Computed values

crystal; case; theory; remark; result
reaction Rh(acac)(cod)* → Rh(CH3C(O)CHC(CH2)O)(cod)* + H* on Rh(211) precovered with 5.6 CH3 per nm²; 1.78 nm² cell, acac: acetylacetonate, cod: 1,5-cyclooctadiene; harmonic transition-state theory on optB88-vdW//rev-vdW-DF2; "the same calculation in rev-vdW-DF2 missed its lab check on clean surfaces' barriers; may be too fast, as any rise to the separated fragments isn't counted"; "log10 of the rate constant of the forward reaction in s⁻¹ at 200 °C 3.7; log10 of the rate constant of the forward reaction in s⁻¹ at 300 °C 5.2; log10 of the rate constant of the forward reaction in s⁻¹ at 400 °C 6.3; log10 of the reactive sticking probability at 300 °C, assuming no blocking by the layer -4.7"
CH3OH* → CH3O* + H* on Ru(0001) precovered with 1.3 dmbd nm⁻²; 1.59 nm² cell, dmbd: 2,3-dimethylbutadiene; harmonic transition-state theory on r²SCAN+rVV10//rev-vdW-DF2; the same calculation in rev-vdW-DF2 missed its lab check on clean surfaces' barriers; "log10 of the rate constant of the forward reaction in s⁻¹ at 200 °C 8.5; log10 of the rate constant of the forward reaction in s⁻¹ at 300 °C 9.2; log10 of the rate constant of the forward reaction in s⁻¹ at 400 °C 9.8; log10 of the reverse rate constant in s⁻¹ at 300 °C, per site at unit coverages 2.7"
IrH(PF3)4* dissociation to Ir(PF3)4* + H* on NH/Ir(111) with 5.6 NH species/nm²; cell cross-section 1.61 nm^2; harmonic transition-state theory on RPBE//rev-vdW-DF2; "the layer has a lower arrangement that the search missed; the search may have missed a lower arrangement of the layer; may be too fast, as any rise to the separated fragments isn't counted; the reactant is unbound in this method, so this means little"; "log10 of the rate constant of the forward reaction in s⁻¹ at 200 °C 4.9; log10 of the rate constant of the forward reaction in s⁻¹ at 300 °C 6.3; log10 of the rate constant of the forward reaction in s⁻¹ at 400 °C 7.3"
reaction Mo(PhEt)2* → Mo(cyclo[C(CHCH3)CHCHCHCHCH])(PhEt)* + H* on Mo(321) precovered with 0.6 PhEt per nm²; 1.67 nm² cell, PhEt: ethylbenzene; harmonic transition-state theory on rev-vdW-DF2; "this method missed its lab check on clean surfaces' barriers; an adsorbate's ring lies on the surface, and has nearly left its metal; may be too fast, as any rise to the separated fragments isn't counted"; "log10 of the rate constant of the forward reaction in s⁻¹ at 200 °C 8.0; log10 of the rate constant of the forward reaction in s⁻¹ at 300 °C 8.8; log10 of the rate constant of the forward reaction in s⁻¹ at 400 °C 9.3"